Computed values

Q: What does DFT-PBEsol give for Fe3Pd3Pt2Ni2 [Pm]?
A: The volume per atom is 13.1 Å3/atom.